{"compound": "cesium rubidium sulfide (CsRbS2)", "space_group": "Imm2", "system": "Se substitutional on S, 12.5% Se doping", "method": "r2SCAN+rVV10", "calculated largest energy gap near the Fermi level [eV]": 1.844, "calculated HOMO-LUMO energy gap ΔEHL [eV]": 1.844}
{"compound": "intermetallic Ba2RhCu2", "space_group": "R-3m", "system": "Fe substitutional on Cu, sublattice concentration 1/14", "method": "PBEsol", "ΔE_sub [eV]": 0.48}